Calculated properties

Task: estimate the HSE06 hybrid DFT result for S substituting for Cl in Fr2TaCl6 [Fm-3m] (1 in 24) (remark: doubtful: the cells may be in different spin or electronic states, so their differences needn't come from the stated change).
Answer: substitution energy -0.37 eV

Task: estimate the r2SCAN meta-GGA result for an Ag substitutional on Pd in In4PdSr [P2_1/m, monoclinic] (1 in 4) (remark: doubtful).
Answer: substitution energy 1.15 eV

Q: What does r2SCAN+rVV10 give for an Al substitutional on Si in silicon monotelluride (SiTe) [R-3m, rhombohedral] (1 in 14)?
A: The substitution energy is -0.76 eV.

Task: estimate the r2SCAN meta-GGA result for Cd substituting for Mn in CsMnF4 [P4/n] (1 in 4).
Answer: substitution energy 2.54 eV